Calculated properties

compound & symmetry & system & theory & remark & result \\
\hline
HfO$_2$ (amorphous) on WSe$_2$ (monolayer) & - & Hf atom (bonded to 7 O at 1.98 to 2.34 Å; 2.0 Å from the defect's centre; 2.9 Å into the amorphous HfO2 from the interface) at an O dangling bond (backed by two Hf) (charge -1; 1.6 Å into the amorphous HfO2 from the interface) in a stack & PBEsol ΔSCF on HSE06+D3(BJ) geometries & atoms' shifts narrowly missed their lab check; one small model of the interface; the frozen core made Hf's shifts 21% too large in test molecules & E$_B$ − ⟨E$_B$⟩ for Hf 4f (average taken inside the amorphous HfO$_2$ without the defect) 0.06 eV; Hf 4f core-level shift in the initial-state approximation, relative to the average for atoms inside the amorphous HfO$_2$ in the absence of the defect 0.10 eV; core-hole screening part of the hafnium 4f XPS peak shift from the mean position inside the defect-free amorphous HfO$_2$ layer -0.04 eV \\
amorphous ZrO$_2$ film with TiN(001) top and bottom electrodes & - & IF2 & r2SCAN & one small model of the interface & areal number density of N-Zr interface bonds (electrode to oxide) 6.0 per nm²; mean interfacial bond length d(N-Zr), electrode to oxide 2.37 Å; areal number density of Ti-O interface bonds (electrode to oxide) 11.2 per nm²; mean interfacial bond length d(Ti-O), electrode to oxide 2.11 Å \\
4H-SiC & P6$_3$mc, hexagonal & O dopant on a C site complexed with an As dopant on a Si site, 4H polytype, charge +2, spin 1/2, on the hexagonal site of C and the quasi-cubic site of Si, about Cs symmetry, nucleus: Si with 4 C at 1.86 to 1.89 Å, 2.97 Å from the atom with the most spin, mean of 2 alike & HSE06 & - & spin density integrated over the atom's Voronoi cell 0.024 electrons; s-orbital spin population in the atom's PAW sphere 0.004 electrons; spin-up minus spin-down p occupation in the atom's PAW sphere 0.007 electrons; d-orbital spin population in the atom's PAW sphere 0.005 electrons \\
a-HfO$_2$ (6.7 OH/nm²) & - & N atom (bonded to 2 C and Zr, and to Hf of the surface) of intact adsorbed Zr(NMe2)4, areal coverage of 0.84 per square nanometer & r2SCAN ΔSCF on r2SCAN+rVV10 geometries & its lab check passed, but had no case like this; one small patch, and a learned potential made the glass; at best metastable, as a reacted form is lower; a bond of the surface opens & BE(N 1s) relative to E$_{vac}$ of the surface prior to adsorption (single-line experimental calibration) 402.81 eV \\
gaseous GaHFCl & - & name: chlorofluorohydridogallium & ωB97X-D3(BJ) & - & distance between Ga and H 1.537 Å; distance between Ga and F 1.748 Å; distance between Ga and Cl 2.119 Å; angle subtended at Ga by Cl and F 113 °; angle subtended at Ga by Cl and H 126 °; angle subtended at Ga by F and H 121 ° \\
a Si dangling bond (backed by two Si and one O) near the interface of SiO2 on Si(001) & - & 1.2 Å into the Si from interface 1, total charge 0, reaction: Si-H + H2O → Si-OH + H2 & HISS & one path at one site in one model; the products have a lower arrangement; not checked against measurements & relative energy of the final state (zero = neutral passivated site alone + H$_2$O gas) -0.17 eV \\
perovskite SrTiO$_3$:Ca (2 Ca_Sr per 8 f.u.) & - & one quasi-random cell, stress-free, space group Pmm2 & HSE06 on r2SCAN+rVV10 geometries & not checked against measurements & calculated bandgap 3.62 eV \\
WO3 & P21/c & interstitial Ti & r2SCAN with HSE06 band edges + a hydrogenic model with r2SCAN's band mass & a lower state may be missing; less sure for a partly filled d or f shell; the host's gap is unsure & (+1/0) donor level above the valence band 3.09 eV; (+1/0) donor level below the conduction band 0.01 eV \\
reaction Al(acac)(CH3)2* → Al(CH3)2* + acac* on Mo(321) & - & acac: acetylacetonate & r2SCAN+rVV10//rev-vdW-DF2 & the same calculation in rev-vdW-DF2 missed its lab check; the barrier may be far too high, as the path may not begin at the reactant's lowest pose & activation energy from the adsorbed reactant 1.03 eV; apparent activation barrier, referenced to the gas-phase reactant -3.09 eV \\
Nb$_4$V$_2$Si$_5$ & Ibam, orthorhombic & r2SCAN-optimized geometry with lattice parameters c < a < b & r2SCAN with spin–orbit coupling & - & G/A (ballistic) across (111) 0.406 ×10¹⁵ S/m² \\
gaseous Co(SiH3)(CO)3 & - & name: tricarbonyl(silyl)cobalt & B2GP-PLYP-D3(BJ)//ωB97X-D3(BJ) & not checked against measurements; the double hybrid and the other functionals disagree; spin-contaminated & IE_v 9.61 eV; first adiabatic ionization energy 9.20 eV; EA_v -0.78 eV; adiabatic electron affinity 0.61 eV; anion vertical detachment energy 1.45 eV \\
gaseous Hf(OMe)4(C2H4) & - & - & PBE0-D3(BJ) & - & molecular dipole 0.53 D; ε$_{HOMO}$ -7.42 eV; calculated E$_{gap}$ (HOMO-LUMO) 7.19 eV; vibrational zero-point energy 569.7 kJ/mol; S⦵(298 K) 646 J/(mol K); strongest infrared absorption peak, harmonic wavenumber 1231 1/cm \\